DFT results

| compound | system | functional | remark | result |
|---|---|---|---|---|
| CHCHCH* dissociation into C2H2* and CH* on the N/Ti-terminated TiN(100) surface | - | r2SCAN+rVV10//rev-vdW-DF2 | the same calculation in rev-vdW-DF2 missed its lab check | reaction barrier measured from the adsorbed reactant 1.95 eV |
| SiH2F(ads) → SiH2(ads) + F(ads) on Ni-terminated δ-Ni2Si(100) (axes b < a < c) | - | rev-vdW-DF2 | this method missed its lab check | reaction barrier measured from the adsorbed reactant 1.24 eV |
| bond scission of adsorbed AlHCl that gives AlH* and Cl* on nickel (111) | - | rev-vdW-DF2 | this method missed its lab check | reaction barrier measured from the adsorbed reactant 0.08 eV |
| reaction CO* → C* + O* on Rh(111) precovered with 4.0 CHC per nm² | 1.01 nm² cell | rev-vdW-DF2 | this method missed its lab check on clean surfaces' barriers; the surface itself rearranges; the barrier may be too high, as the path starts above the reactants' lowest state; the layer rearranges into a higher form than its reference, and a lower one may exist | reaction barrier measured from the adsorbed reactant 3.60 eV |
| CHCO* fragmentation step giving CH* + CO* on an Co(0001) slab | - | rev-vdW-DF2 | this method missed its lab check | reaction barrier measured from the adsorbed reactant 0.44 eV |
| SiH3F(ads) → SiH3(ads) + F(ads) on C54-TiSi2(131) (Si/Ti termination, a < b < c) | - | r2SCAN+rVV10//rev-vdW-DF2 | the same calculation in rev-vdW-DF2 missed its lab check | reaction barrier measured from the adsorbed reactant 0.30 eV; apparent activation energy relative to the gas-phase reactant -1.11 eV |
| Si(CH3)2(OH)* fragmentation step giving Si(CH3)2* + OH* on an Mo(110) slab | - | RPBE//rev-vdW-DF2 | - | reaction barrier measured from the adsorbed reactant 0.58 eV |
| dissociation of adsorbed CH2 into adsorbed CH and H on the Al/Sc-terminated Al3Sc(111) surface | - | r2SCAN+rVV10//rev-vdW-DF2 | the same calculation in rev-vdW-DF2 missed its lab check | reaction barrier measured from the adsorbed reactant 1.38 eV |
| splitting of surface-bound MoCl5 into surface-bound MoCl4 and one chlorine adatom on the (001) face of beta-Mo2N terminated by molybdenum and nitrogen | - | r2SCAN+rVV10//rev-vdW-DF2 | the same calculation in rev-vdW-DF2 missed its lab check; may include the slab's own magnetism; it probably has a faster way to split | reaction barrier measured from the adsorbed reactant 0.34 eV; apparent activation energy relative to the gas-phase reactant -7.20 eV |
| the reaction CN* → C* + N* on Al-terminated RuAl(100) | - | RPBE//rev-vdW-DF2 | - | reaction barrier measured from the adsorbed reactant 2.58 eV |
| reaction Ru(cymene)(chd)* → Ru(cyclo[C(C(CH3)2)CHCHC(CH3)CHCH])(chd)* + H* on Ru(10-11) | chd: 1,3-cyclohexadiene, cymene: p-cymene | RPBE//rev-vdW-DF2 | the reactant is unbound in this method, so this means little | reaction barrier measured from the adsorbed reactant 0.53 eV |
| CH3NH* → CH3* + NH* on Si-terminated PtSi(011) (b < a < c) | - | RPBE//rev-vdW-DF2 | - | reaction barrier measured from the adsorbed reactant 2.88 eV |
| the reaction Al(acac)* → Al* + acac* on Al-terminated θ-CuAl2(001) precovered with 10.9 O per nm² | 1.46 nm² cell, acac: acetylacetonate | r2SCAN+rVV10//rev-vdW-DF2 | the same calculation in rev-vdW-DF2 missed its lab check on clean surfaces' barriers; the surface itself rearranges; the layer rearranges into a lower form than its reference; the layer has a lower arrangement that the search missed; the saddle has no imaginary mode on a rigid slab; counts from the reactant's rearranged layer; the top may be too high, as its layer is in a higher form than the reactant's; may include a further rebuilding of the surface; the barrier may be too low, as DFT didn't follow the whole path | reaction barrier measured from the adsorbed reactant 1.93 eV |
| SiCl3CH3* fragmentation step giving CH3* + SiCl3* on an Cu(111) slab | - | rev-vdW-DF2 | this method missed its lab check; a lower path, on which other bonds change too, may exist; only an estimate, as no saddle converged; further bonds break past the saddle | reaction barrier measured from the adsorbed reactant 1.49 eV; apparent activation energy relative to the gas-phase reactant 1.08 eV |
| the reaction SiIN(C(CH3)(NCH3))(CH3)* → Me-amd* + SiI* on Ru/Si-terminated CsCl-type RuSi(110) | Me-amd: N,N'-dimethylacetamidinate | rev-vdW-DF2 | this method missed its lab check; the saddle has no imaginary mode on a rigid slab | reaction barrier measured from the adsorbed reactant 0.45 eV |
| CNH2(ads) → CNH(ads) + H(ads) on Si-terminated tetragonal WSi2(112) | - | optB88-vdW//rev-vdW-DF2 | the same calculation in rev-vdW-DF2 missed its lab check; the surface itself rearranges | reaction barrier measured from the adsorbed reactant 1.04 eV |
| the reaction cyclo[CH2CH2CH2CH2CH2]* → cyclo[CH2CH2CH2CH2CH]* + H* on Si-terminated ZrSi2(021) (axes c < a < b) | - | optB88-vdW//rev-vdW-DF2 | the same calculation in rev-vdW-DF2 missed its lab check; the barrier may be too low, as DFT didn't follow the whole path | reaction barrier measured from the adsorbed reactant 1.22 eV; apparent activation energy relative to the gas-phase reactant 0.72 eV |
| Ta(HBr)NBr3* dissociation into TaNBr3* + HBr* on the nitrogen-terminated (10-11) surface of ε-TaN | - | r2SCAN+rVV10//rev-vdW-DF2 | the same calculation in rev-vdW-DF2 missed its lab check; the saddle has no imaginary mode on a rigid slab | reaction barrier measured from the adsorbed reactant 0.67 eV |
| CH3NH2* fragmentation step giving CH3* + NH2* on an W(110) slab | - | rev-vdW-DF2 | this method missed its lab check; only an estimate, as no saddle converged | reaction barrier measured from the adsorbed reactant 1.13 eV; apparent activation energy relative to the gas-phase reactant -0.26 eV |
| Al-terminated Al3Ti(110): AlH2(N(CH3)2)* -> AlH(N(CH3)2)* + H* | - | rev-vdW-DF2 | this method missed its lab check | reaction barrier measured from the adsorbed reactant 0.40 eV; apparent activation energy relative to the gas-phase reactant -1.86 eV |
| Nb(CO)2* → Nb(CO)* + CO* on Si-terminated NbSi2(10-12) | - | optB88-vdW//rev-vdW-DF2 | the same calculation in rev-vdW-DF2 missed its lab check; the barrier may be too low, as DFT didn't follow the whole path | reaction barrier measured from the adsorbed reactant 0.64 eV |
| the reaction HCO* → CO* + H* on Ir(211) | - | RPBE//rev-vdW-DF2 | the saddle is mainly another motion than the bond's breaking | reaction barrier measured from the adsorbed reactant 0.43 eV |
| reaction Mo((CH3)3CN)(N(CH3)2)* → Mo(N(CH3)2)* + (CH3)3CN* on Si-terminated Mo3Si(110) | - | RPBE//rev-vdW-DF2 | the barrier may be too low, as DFT didn't follow the whole path | reaction barrier measured from the adsorbed reactant 1.13 eV |
| dissociation of adsorbed CH2CH into adsorbed CH2C and H on the Al/Rh-terminated RhAl(110) surface | - | rev-vdW-DF2 | this method missed its lab check | reaction barrier measured from the adsorbed reactant 0.51 eV |